First-principles data

When Sn2MgBaO6 (R3) is calculated with mBJ, the directional harmonic mean hole mass ⟨1/mh*⟩⁻¹ is 3.056 m₀.
We ran r2SCAN meta-GGA on In3NaAs2Se2 (P-4m2) and found that its directional harmonic mean hole mass ⟨1/mh*⟩⁻¹ is 0.244 m₀.
We ran r2SCAN meta-GGA on Cd3PbSeTe3 (R3m) and found that its directional harmonic mean hole mass ⟨1/mh*⟩⁻¹ is 1.620 m₀.
When Mg2TaN3 (C2/c) (+1.5% uniaxial strain along [010], other dimensions held) is calculated with mBEEF, the directional harmonic mean hole mass ⟨1/mh*⟩⁻¹ is 0.612 m₀, the elastic strain energy is 1.490 meV/atom and the uniaxial stress (+ tensile, − compressive) is 3.205 GPa.
When C10F22 (P-1) is calculated with DFT-LDA (remark: doubtful), the directional harmonic mean hole mass ⟨1/mh*⟩⁻¹ is 4.648 m₀.
We ran r2SCAN meta-GGA on calcium difluoride (CaF2) (P4_2/mnm) and found that its directional harmonic mean hole mass ⟨1/mh*⟩⁻¹ is 4.663 m₀.
When NiPt2Zr3Ge3 (P3m1) ((11-20) biaxial strain, ε = +0.5%) is calculated with DFT (PBEsol), the directional harmonic mean hole mass ⟨1/mh*⟩⁻¹ is 0.527 m₀, the elastic strain energy is 0.751 meV/atom and the mean in-plane stress σ∥ (positive = tensile) is 1.302 GPa.
When Bi4Li3La3 (I-43d) is calculated with EV93, the directional harmonic mean hole mass ⟨1/mh*⟩⁻¹ is 0.437 m₀.
When MgRb2H4 (I4/mmm) is calculated with DFT (PBEsol), the directional harmonic mean hole mass ⟨1/mh*⟩⁻¹ is 1.387 m₀.
When pseudobrookite magnesium dititanate ((010) biaxial strain, ε = -1.6%) is calculated with r2SCAN meta-GGA, the directional harmonic mean hole mass ⟨1/mh*⟩⁻¹ is 1.026 m₀, the elastic strain energy is 6.074 meV/atom and the mean in-plane stress σ∥ (positive = tensile) is -5.131 GPa.
When TlIF6 (R-3m) is calculated with mBEEF, the directional harmonic mean hole mass ⟨1/mh*⟩⁻¹ is 4.337 m₀.
When Al5InP2As4 (P3m1) (+2% uniaxial strain along [1-100]) is calculated with SCAN, the directional harmonic mean hole mass ⟨1/mh*⟩⁻¹ is 0.296 m₀, the elastic strain energy is 3.165 meV/atom and the uniaxial stress (+ tensile, − compressive) is 2.297 GPa.